First-principles data

An In atom (neighbours O at 2.09, 2.17, 2.18, 2.19, 2.23 and 2.25 Å; nearest metal Zn at 3.02 Å; 5.12 Å from the defect) at an O vacancy (charge +1; the missing O was bonded to 2 Ga and 1 Zn; nearest metals Ga at 1.6 Å, Zn at 2.2 Å, Ga at 2.7 Å, Zn at 2.9 Å and Ga at 3.4 Å) in amorphous In-Ga-Zn-O (In:Ga:Zn = 2:1:2) was studied in LAK on r²SCAN geometries (remark: not checked against measurements; a learned potential made the glass; the isotropic part lacks core polarization; this form is never the stable one in HSE06), where its isotropic part of the ¹¹⁵In hyperfine tensor equals 29.2 MHz, its principal hyperfine parameter A<sub>ii</sub> of ¹¹⁵In (smallest in magnitude) equals 27.9 MHz, its A<sub>mid</sub>(¹¹⁵In) (hyperfine principal value of intermediate magnitude) equals 28.1 MHz and its ¹¹⁵In HFCC (largest-magnitude principal component) equals 31.7 MHz.
H interstitial near the amorphous SiO<sub>2</sub>/amorphous InGaZnO<sub>4</sub> interface (site in a-InGaZnO<sub>4</sub> at 1.9 Å from interface no. 2, bound to 1 O in the +1 state and to 1 Zn in the -1 state) was studied in HSE06 hybrid DFT (remark: one site in one model; a metastable level; the glass itself may hold the carrier; the H stays a proton, with its electrons on the stack's own atoms; this method missed its lab check; includes rebonding), where its vertical trap level E<sub>T</sub> − E<sub>V</sub>(a-InGaZnO<sub>4</sub>) for charge -1 → 0 equals 0.35 eV, its lattice relaxation energy following the vertical -1 → 0 transition equals 2.27 eV and its 1D configuration coordinate offset ΔQ, charge states 0/-1 equals 10.5 amu^½ Å.
cyclo[CCHCH(O)CHCH]_ads → cyclo[CCCH(O)CHCH]_ads + H_ads at the iridium (211) surface was studied in r²SCAN+rVV10//rev-vdW-DF2 (remark: the same calculation in rev-vdW-DF2 missed its lab check), where its forward barrier E<sub>a</sub>,fwd, referenced to the adsorbed reactant equals 0.58 eV.
The reaction Cl* + H* → HCl(g) (recombinative desorption) at neighbouring atoms of two dimers in one row (Si-Cl and Si-H) on H-passivated Si(001)-2×1, except at the reaction site, with a single C atom in the closest non-bonded top-layer site of the same type (in-plane supercell area 2.36 nm²) was studied in rev-vdW-DF2//r²SCAN+rVV10 (remark: not checked against measurements), where its E<sub>rxn</sub> to fully separated products equals 3.07 eV, its energy of reaction to the adsorbed products (desorption not included) equals 2.87 eV and its product desorption energy equals 0.20 eV.